Computed values

Calculations on carbon on the boron site (CB) in B2Mo2Ta in P4/mbm, tetragonal (1 in 12) with r2SCAN meta-GGA yield a substitution energy E_sub of 2.13 eV.
With DFT (PBEsol), we obtain for Sn substituting for Bi in Pd6BBi2 in Fm-3m (1 in 8) (remark: doubtful) a substitution energy E_sub of -0.92 eV.
With MACE-MPA-0 (machine-learned potential), we obtain for Ni substituting for Ru in YRu2GeP in I4mm (1 in 10) a substitution energy E_sub of 0.33 eV.
With WC, we obtain for Zn substituting for Cu in CaCu2O4 in Pmna (1 in 8) (remark: doubtful: it includes the strain energy of another functional's geometry) a substitution energy E_sub of -0.54 eV.
With r2SCAN meta-GGA, we obtain for nitrogen on the oxygen site (NO) in Lu2O4Sr in I4_1/amd, tetragonal (1 in 16) a substitution energy E_sub of 5.51 eV.
Calculations on indium on the aluminum site (InAl) in AlB6Cr4 MAB phase (1 in 4) with r2SCAN meta-GGA yield a substitution energy E_sub of 2.15 eV.
With SG4, we obtain for selenium on the arsenic site (SeAs) (site 2 of 2) in AsIn4P2Sb in Cm, monoclinic (1 in 4) (remark: doubtful) a substitution energy E_sub of -0.17 eV.
With HSE06 hybrid DFT, we obtain for sodium on the palladium site (NaPd) (site 1 of 2) in alpha-NbPd3 (1 in 27) a substitution energy E_sub of 2.42 eV.